Computed values

| Formula | Case | Theory | Remark | Average length of the stretching bonds [Å] | Bond-parallel Cartesian force constant k$_{∥}$ between the two bonded atoms [eV/Å²] | Hydrogen-bonding distance r(H···N) [Å] |
|---|---|---|---|---|---|---|
| (101) surface of α-cristobalite SiO$_{2}$ with 4.9 Q³ silanols/nm² | band of the O-H stretch of hydrogen-bonded OH bonded to Si (one mode per cell) at the reacting site after the step Hf-O-H* + Hf(NMe2)4 → Hf-O-Hf(NMe2)3* + HNMe2 (earlier: HfCl4 binds at O-H and loses Cl as HCl, then H2O replaces the grafted group's Cl with OH, releasing HCl (three times)), 1.6 nm² cell | r2SCAN+rVV10 | the product may have lower forms | 1.049 | 19.0 | 1.60 |